[r2SCAN meta-GGA] monoclinic Cu-Au-Ga compound Cu2AuGa2 (C2/m, #12): unscreened intraband plasma energy = 6.83 eV, lowest bare plasma energy over all polarisations = 6.02 eV, lowest plasmon energy = 13.07 eV, plasmonic quality factor −ε1/ε2 at 633 nm = 0.80, solar-weighted absorptance of an optically thick sample = 25 %, T_vis of a 10 nm film = 22 %
[r2SCAN meta-GGA] YNi3Si2 (P63/mmc): unscreened intraband plasma energy = 4.97 eV, lowest bare plasma energy over all polarisations = 2.67 eV, lowest plasmon energy = 16.89 eV, plasmonic quality factor −ε1/ε2 at 633 nm = 0.22, solar-weighted absorptance of an optically thick sample = 40 %, T_vis of a 10 nm film = 38 %
[r2SCAN meta-GGA] cubic Mg-Zr-Pt-Zn compound MgZrPtZn (F-43m, #216): unscreened intraband plasma energy = 3.17 eV, lowest plasmon energy = 13.75 eV, solar-weighted absorptance of an optically thick sample = 46 %, T_vis of a 10 nm film = 26 %, average imaginary part of the interband relative permittivity (800–2500 nm) = 33
[r2SCAN meta-GGA] orthorhombic barium gold germanide BaAu7Ge2 (Cmmm, #65): unscreened intraband plasma energy = 4.08 eV, lowest bare plasma energy over all polarisations = 3.83 eV, plasmonic quality factor −ε1/ε2 at 633 nm = 0.31, solar-weighted absorptance of an optically thick sample = 44 %, T_vis of a 10 nm film = 38 %, hyperbolic window width = 0.00 eV
[r2SCAN meta-GGA] tetragonal Sm-Pd-Cd compound Sm2Pd2Cd (P4/mbm, #127): unscreened intraband plasma energy = 3.81 eV, lowest bare plasma energy over all polarisations = 3.58 eV, lowest plasmon energy = 10.96 eV, plasmonic quality factor −ε1/ε2 at 633 nm = 0.23, solar-weighted absorptance of an optically thick sample = 40 %, T_vis of a 10 nm film = 33 %
[r2SCAN meta-GGA] tetragonal Ag-Zn compound Ag2Zn (I4/mmm, #139): unscreened intraband plasma energy = 9.17 eV, lowest bare plasma energy over all polarisations = 9.01 eV, plasmonic quality factor −ε1/ε2 at 633 nm = 6.9, solar-weighted absorptance of an optically thick sample = 12 %, T_vis of a 10 nm film = 51 %, hyperbolic window width = 0.00 eV
[r2SCAN meta-GGA] WCr2 (Fd-3m): unscreened intraband plasma energy = 3.54 eV, lowest plasmon energy = 10.35 eV, solar-weighted absorptance of an optically thick sample = 38 %, T_vis of a 10 nm film = 11 %, average imaginary part of the interband relative permittivity (800–2500 nm) = 47
[r2SCAN meta-GGA] trigonal Mg-Ag-Au compound Mg3AgAu2 (P-3m1, #164): unscreened intraband plasma energy = 7.86 eV, lowest bare plasma energy over all polarisations = 7.61 eV, lowest plasmon energy = 7.81 eV, plasmonic quality factor −ε1/ε2 at 633 nm = 1.5, solar-weighted absorptance of an optically thick sample = 16 %, T_vis of a 10 nm film = 22 %
[r2SCAN meta-GGA] tetragonal Zr-Ta-Zn compound Zr2TaZn (P4/mmm, #123): unscreened intraband plasma energy = 4.95 eV, lowest bare plasma energy over all polarisations = 3.74 eV, lowest plasmon energy = 17.43 eV, solar-weighted absorptance of an optically thick sample = 40 %, T_vis of a 10 nm film = 25 %, hyperbolic window width = 0.00 eV
[r2SCAN meta-GGA] tetragonal zirconium vanadium silicide ZrVSi (P4/nmm, #129): unscreened intraband plasma energy = 3.42 eV, lowest bare plasma energy over all polarisations = 2.36 eV, lowest plasmon energy = 18.59 eV, solar-weighted absorptance of an optically thick sample = 43 %, T_vis of a 10 nm film = 21 %, hyperbolic window width = 0.00 eV
[r2SCAN meta-GGA] tetragonal Ca-Ga compound CaGa6 (P4/mmm, #123): unscreened intraband plasma energy = 5.43 eV, lowest bare plasma energy over all polarisations = 3.12 eV, lowest plasmon energy = 13.62 eV, plasmonic quality factor −ε1/ε2 at 633 nm = 0.03, solar-weighted absorptance of an optically thick sample = 37 %, T_vis of a 10 nm film = 14 %
[r2SCAN meta-GGA] monoclinic Y-Pt-In compound Y4Pt2In5 (P2/m, #10): unscreened intraband plasma energy = 3.95 eV, lowest bare plasma energy over all polarisations = 2.93 eV, lowest plasmon energy = 12.66 eV, plasmonic quality factor −ε1/ε2 at 633 nm = 0.28, solar-weighted absorptance of an optically thick sample = 38 %, T_vis of a 10 nm film = 30 %
[r2SCAN meta-GGA] NiCu4Au (C2/m): unscreened intraband plasma energy = 6.37 eV, lowest bare plasma energy over all polarisations = 6.14 eV, plasmonic quality factor −ε1/ε2 at 633 nm = 0.69, solar-weighted absorptance of an optically thick sample = 30 %, T_vis of a 10 nm film = 27 %, hyperbolic window width = 0.00 eV
[r2SCAN meta-GGA] monoclinic Zr-Ag-Ga compound Zr2AgGa2 (C2/m, #12): unscreened intraband plasma energy = 2.97 eV, lowest bare plasma energy over all polarisations = 2.70 eV, lowest plasmon energy = 14.65 eV, solar-weighted absorptance of an optically thick sample = 46 %, T_vis of a 10 nm film = 31 %, hyperbolic window width = 0.00 eV
[r2SCAN meta-GGA] Ni5SiBi (P4/mmm): unscreened intraband plasma energy = 3.65 eV, lowest bare plasma energy over all polarisations = 3.60 eV, lowest plasmon energy = 17.25 eV, plasmonic quality factor −ε1/ε2 at 633 nm = 0.42, solar-weighted absorptance of an optically thick sample = 39 %, T_vis of a 10 nm film = 30 %
[r²SCAN+rVV10] hexagonal In-Bi compound In2Bi (P63/mmc, #194): unscreened intraband plasma energy = 6.42 eV, lowest bare plasma energy over all polarisations = 6.36 eV, lowest plasmon energy = 11.79 eV, plasmonic quality factor −ε1/ε2 at 633 nm = 0.66, solar-weighted absorptance of an optically thick sample = 21 %, T_vis of a 10 nm film = 11 %